trigonal AlGa3Se4 [P3m1, no. 156] was studied in PET-MAD-S 1.6+D3(BJ) (machine-learned potential), where its bulk modulus equals 32 GPa. Within rVV10, monoclinic W4NbS8Se2 [Cm, no. 8] is found to have a bulk modulus of 57 GPa. MgPd6Zn5 [Cmmm] was studied in DFT-PBEsol, where its bulk modulus equals 155 GPa. Within MACE-MPA-0 (machine-learned potential), tetragonal ZnTiZr4 [P4/mmm, no. 123] (remark: doubtful: it relaxed to a cell whose proportions differ from the given one's by over 8%) is found to have a bulk modulus of 95 GPa. GaZr2C MAX phase was studied in SevenNet-0 (machine-learned potential), where its bulk modulus equals 120 GPa. Within PET-OMAD-S (machine-learned potential), tetragonal Ru2LaSiAs [I4mm, no. 107] is found to have a bulk modulus of 130 GPa. Within DFT-r2SCAN, orthorhombic Ga2AlCu2NiZrSc2 [Amm2, no. 38] is found to have a bulk modulus of 119 GPa. Within DFT-PBEsol, RhCu [I41/amd] is found to have a bulk modulus of 226 GPa. Ti3Co5Al2 [P4/mmm] was studied in SevenNet-0 (machine-learned potential), where its bulk modulus equals 160 GPa. Ti6TlSnC2 [Fm-3m] was studied in DFT-HSE06, where its bulk modulus equals 167 GPa. SrNiGe3 [I4mm] was studied in PET-OMat-S (machine-learned potential), where its bulk modulus equals 73 GPa. TlHgInBr6 [P312] was studied in DFT-r2SCAN, where its bulk modulus equals 17 GPa. monoclinic RhAsP [P21, no. 4] was studied in DFT-PBEsol, where its bulk modulus equals 168 GPa. Within PET-OMat-S (machine-learned potential), tetragonal InCuPt2 [P4/mmm, no. 123] is found to have a bulk modulus of 166 GPa. Cs2Ga2AsPO [Cm] was studied in SevenNet-l3i5 (machine-learned potential), where its bulk modulus equals 19 GPa. tetragonal SnLaZn [I4/mmm, no. 139] was studied in PET-OMat-S (machine-learned potential), where its bulk modulus equals 55 GPa. hexagonal Ni3Ti3Ge2Si [P-62m, no. 189] was studied in DFT-PBEsol, where its bulk modulus equals 180 GPa. Within SevenNet-l3i5 (machine-learned potential), triclinic Cd2Be3MgSe6 [P1, no. 1] is found to have a bulk modulus of 54 GPa. Within DFT-PBEsol, tetragonal Al4Ru5W [P4/mmm, no. 123] is found to have a bulk modulus of 235 GPa. monoclinic Al10Ga2AsP7Sb4 [Cm, no. 8] was studied in PET-MAD-S 1.6 (machine-learned potential), where its bulk modulus equals 67 GPa. RbAg3Br6 [P1] was studied in PET-MAD-S 1.6 (machine-learned potential), where its bulk modulus equals 18 GPa. trigonal Ni2YCaAs2 [P-3m1, no. 164] was studied in DFT-PBEsol, where its bulk modulus equals 97 GPa. AgCu2 [P3112] was studied in EAM (force field), where its bulk modulus equals 138 GPa. orthorhombic Sn3PdInNi6Sb [Pmm2, no. 25] was studied in DFT-r2SCAN, where its bulk modulus equals 131 GPa. Within DFT-r2SCAN, Zr6MnSnPb [P-6] is found to have a bulk modulus of 108 GPa. Within DFT-HSE06, K4TlInCl6 [C2/m] is found to have a bulk modulus of 18 GPa. monoclinic Ag2Cu3Pd2 [Cm, no. 8] was studied in PET-OMat-S (machine-learned potential), where its bulk modulus equals 129 GPa. cubic PtSrRa2O6 [Fm-3m, no. 225] was studied in PET-MAD-S 1.6 (machine-learned potential), where its bulk modulus equals 103 GPa. Within PET-OMAD-S (machine-learned potential), tetragonal Ga2TeSe4 [I4/m, no. 87] is found to have a bulk modulus of 24 GPa. Within MACE-MPA-0 (machine-learned potential), tetragonal PdTa8 [I4/mmm, no. 139] is found to have a bulk modulus of 215 GPa. MnNi3Ga [C2/c] was studied in DFT-r2SCAN (remark: doubtful), where its bulk modulus equals 170 GPa. hexagonal Cr3Nb4 [P6/mmm, no. 191] was studied in PET-OMat-S (machine-learned potential), where its bulk modulus equals 207 GPa.